strontium gallium antimonide SrGa$_2$Sb$_2$ (space group P2/m)
functional: r²SCAN
theoretical band gap: 0.40 eV

Ag$_2$HgSiSeS$_3$ (space group Cm)
functional: HSE06
theoretical band gap: 1.41 eV

magnesium beryllium telluride MgBe$_2$Te$_3$ (space group Cc)
functional: HSE06
theoretical band gap: 2.75 eV

copper mercury indium selenide CuHg$_2$InSe$_4$ (space group I-42m)
functional: HSE06
theoretical band gap: 0.29 eV